First-principles data

[DFT (PBEsol)] MnCoZn4 [P4/mmm]: elastic constant C13 = 116.9 GPa, elastic constant C33 = 130.4 GPa, elastic constant C44 = 95.00 GPa, largest spin moment on one atom = 2.646 μB, Poisson's ratio (Hill average) = 0.319, longitudinal speed of sound in a polycrystal = 4.861 km/s
[MS0] AuBa2 [P-3m1]: density of states within about 0.4 eV of the Fermi level = 0.817 states/eV per atom
[N12] NiCoP [P4/nmm]: lowest optical phonon at the zone centre (negative if imaginary) = 127.5 cm⁻¹
[HSE06 hybrid DFT] Zn2Cd2SeTe3 [P-4m2]: lattice constant a = 4.406 Å, lattice constant c = 12.54 Å, density = 5.575 g/cm³, mean distance to the nearest neighbour = 2.676 Å